DFT results

## C2H6N10S2 (P-1)
MACE-MPA-0+D3(BJ) (machine-learned potential) results
shear modulus (Hill average): 9.40 GPa
Young's modulus (Hill average): 24.90 GPa
Poisson's ratio (Hill average): 0.325

## SnF4 (tin(IV) fluoride) (C2/c)
LDA results
remark: doubtful
hole mass (harmonic mean over directions): 2.337 m_e

## EuGaSi (P6_3/mmc)
SevenNet-0 (machine-learned potential) results
formation energy: -0.6 eV/atom

## C12H12F12 (P-1)
optPBE-vdW results
remark: doubtful: it includes the strain energy of another functional's geometry
formation energy: -0.9 eV/atom

## W4SO7 (R3)
revTPSS results
remark: doubtful: it includes the strain energy of another functional's geometry
formation energy: -1.3 eV/atom

## Ca4Al4P4CN3 (I4mm)
PBEsol results
lowest optical phonon at the zone centre (negative if imaginary): -26.96 cm⁻¹

## HfWVTe6 (P3m1)
optB88-vdW results
net magnetic moment: 0.1 μB/atom

## V2Pt6B (Fm-3m)
SCAN results
density of states within about 0.2 eV of the Fermi level: 0.683 states/eV per atom
spin polarisation near the Fermi level: 95.18 %
largest spin moment on one atom: 2.226 μB

## Rb2UO4 (I4/mmm)
PBEsol results
static dielectric constant: 12

## Zr3SiP (Cmcm)
PBEsol results
bulk modulus: 127 GPa

## rutile VO2 (P42/mnm), spins up-down-up-down
LDA (VWN) results
net magnetic moment: 0.0 μB/atom

## La2Ag2ZnCd (P-3m1)
mBEEF results
remark: doubtful: it includes the strain energy of another functional's geometry
formation energy: -0.4 eV/atom